First-principles data

Q: What does DD-RSH-CAM with spin-orbit coupling give for monoclinic NbAlO4?
A: The theoretical difference between the lowest direct and fundamental band gaps (E_dir − Eg) in DD-RSH-CAM is 0.26 eV.

Task: estimate the DD-RSH-CAM with spin-orbit coupling result for orthorhombic Tl2Li2GeTe4 (space group C222).
Answer: theoretical difference between the lowest direct and fundamental band gaps (E_dir − Eg) in DD-RSH-CAM 0.10 eV

Task: estimate the DD-RSH-CAM with spin-orbit coupling result for scheelite SrWO4 (space group I41/a).
Answer: theoretical difference between the lowest direct and fundamental band gaps (E_dir − Eg) in DD-RSH-CAM 0.00 eV

Q: What does DD-RSH-CAM give for rhombohedral ScAlB2O6 (space group R-3)?
A: The theoretical difference between the lowest direct and fundamental band gaps (E_dir − Eg) in DD-RSH-CAM is 0.37 eV.

Task: estimate the DD-RSH-CAM with spin-orbit coupling result for orthorhombic Cd2MgTe3 (space group Imm2).
Answer: theoretical difference between the lowest direct and fundamental band gaps (E_dir − Eg) in DD-RSH-CAM 0.00 eV

Q: What does DD-RSH-CAM with spin-orbit coupling give for ScNbO4 (space group C2/m)?
A: The theoretical difference between the lowest direct and fundamental band gaps (E_dir − Eg) in DD-RSH-CAM is 0.54 eV.

Task: estimate the DD-RSH-CAM with spin-orbit coupling result for InSiS3 (space group P-31m).
Answer: theoretical difference between the lowest direct and fundamental band gaps (E_dir − Eg) in DD-RSH-CAM 0.87 eV

Task: estimate the DD-RSH-CAM with spin-orbit coupling result for monoclinic ZrYF7 (space group P21).
Answer: theoretical difference between the lowest direct and fundamental band gaps (E_dir − Eg) in DD-RSH-CAM 0.02 eV

Task: estimate the DD-RSH-CAM with spin-orbit coupling result for AgMg2AlTe4 (space group I-4).
Answer: theoretical difference between the lowest direct and fundamental band gaps (E_dir − Eg) in DD-RSH-CAM 0.00 eV

Q: What does DD-RSH-CAM with spin-orbit coupling give for monoclinic AlGaBaO4 (space group C2)?
A: The theoretical difference between the lowest direct and fundamental band gaps (E_dir − Eg) in DD-RSH-CAM is 0.00 eV.

Task: estimate the DD-RSH-CAM with spin-orbit coupling result for orthorhombic Y2SeO6 (space group P212121).
Answer: theoretical difference between the lowest direct and fundamental band gaps (E_dir − Eg) in DD-RSH-CAM 0.03 eV

Task: estimate the DD-RSH-CAM with spin-orbit coupling result for rhombohedral Sc4Sr3O9 (space group R3).
Answer: theoretical difference between the lowest direct and fundamental band gaps (E_dir − Eg) in DD-RSH-CAM 0.06 eV

Task: estimate the DD-RSH-CAM with spin-orbit coupling result for orthorhombic LaSbS3 (space group Pnma).
Answer: theoretical difference between the lowest direct and fundamental band gaps (E_dir − Eg) in DD-RSH-CAM 0.00 eV

Task: estimate the DD-RSH-CAM with spin-orbit coupling result for trigonal HfS2 (space group P-3m1).
Answer: theoretical difference between the lowest direct and fundamental band gaps (E_dir − Eg) in DD-RSH-CAM 0.87 eV

Q: What does DD-RSH-CAM with spin-orbit coupling give for CuZn2AlSe4 (space group I-42m)?
A: The theoretical difference between the lowest direct and fundamental band gaps (E_dir − Eg) in DD-RSH-CAM is 0.00 eV.

Q: What does DD-RSH-CAM with spin-orbit coupling give for tetragonal Ga4GeSb2Te (space group I-42m)?
A: The theoretical difference between the lowest direct and fundamental band gaps (E_dir − Eg) in DD-RSH-CAM is 0.08 eV.

Q: What does DD-RSH-CAM give for orthorhombic LiCN (space group Pnma)?
A: The theoretical difference between the lowest direct and fundamental band gaps (E_dir − Eg) in DD-RSH-CAM is 0.04 eV.

Task: estimate the DD-RSH-CAM with spin-orbit coupling result for orthorhombic AlIn2N3 (space group Cmc21).
Answer: theoretical difference between the lowest direct and fundamental band gaps (E_dir − Eg) in DD-RSH-CAM 0.00 eV

Task: estimate the DD-RSH-CAM with spin-orbit coupling result for triclinic ZrBiO4 (space group P-1).
Answer: theoretical difference between the lowest direct and fundamental band gaps (E_dir − Eg) in DD-RSH-CAM 0.00 eV

Q: What does DD-RSH-CAM with spin-orbit coupling give for Ca2UO5 (space group C2/c)?
A: The theoretical difference between the lowest direct and fundamental band gaps (E_dir − Eg) in DD-RSH-CAM is 0.03 eV.

Task: estimate the DD-RSH-CAM with spin-orbit coupling result for gamma-BaAlF5 (space group P21).
Answer: theoretical difference between the lowest direct and fundamental band gaps (E_dir − Eg) in DD-RSH-CAM 0.00 eV

Q: What does DD-RSH-CAM with spin-orbit coupling give for monoclinic AlInSeS2 (space group Cc)?
A: The theoretical difference between the lowest direct and fundamental band gaps (E_dir − Eg) in DD-RSH-CAM is 0.03 eV.

Q: What does DD-RSH-CAM with spin-orbit coupling give for triclinic BaBS3 (space group P1)?
A: The theoretical difference between the lowest direct and fundamental band gaps (E_dir − Eg) in DD-RSH-CAM is 0.03 eV.

Q: What does DD-RSH-CAM give for geikielite (TiMgO3) (space group R-3)?
A: The theoretical difference between the lowest direct and fundamental band gaps (E_dir − Eg) in DD-RSH-CAM is 0.01 eV.

Task: estimate the DD-RSH-CAM with spin-orbit coupling result for triclinic Sn4Al2O11 (space group P-1).
Answer: theoretical difference between the lowest direct and fundamental band gaps (E_dir − Eg) in DD-RSH-CAM 0.28 eV

Q: What does DD-RSH-CAM with spin-orbit coupling give for cubic ordered Mg0.75Zn0.25Te (space group P-43m)?
A: The theoretical difference between the lowest direct and fundamental band gaps (E_dir − Eg) in DD-RSH-CAM is 0.00 eV.

Task: estimate the DD-RSH-CAM with spin-orbit coupling result for triclinic Ga2GeO5 (space group P-1).
Answer: theoretical difference between the lowest direct and fundamental band gaps (E_dir − Eg) in DD-RSH-CAM 0.07 eV

Task: estimate the DD-RSH-CAM with spin-orbit coupling result for Li2GeO3 (space group Cmc21).
Answer: theoretical difference between the lowest direct and fundamental band gaps (E_dir − Eg) in DD-RSH-CAM 0.01 eV

Q: What does DD-RSH-CAM with spin-orbit coupling give for orthorhombic WZr3N6 (space group Cmc21)?
A: The theoretical difference between the lowest direct and fundamental band gaps (E_dir − Eg) in DD-RSH-CAM is 0.34 eV.

Q: What does DD-RSH-CAM with spin-orbit coupling give for Cu2InAlSe2S2 (space group P1)?
A: The theoretical difference between the lowest direct and fundamental band gaps (E_dir − Eg) in DD-RSH-CAM is 0.00 eV.

Q: What does DD-RSH-CAM with spin-orbit coupling give for tetragonal Ga2AgAsSe2 (space group I-4m2)?
A: The theoretical difference between the lowest direct and fundamental band gaps (E_dir − Eg) in DD-RSH-CAM is 0.00 eV.

Task: estimate the DD-RSH-CAM with spin-orbit coupling result for rhombohedral TlAsF6 (space group R-3).
Answer: theoretical difference between the lowest direct and fundamental band gaps (E_dir − Eg) in DD-RSH-CAM 0.17 eV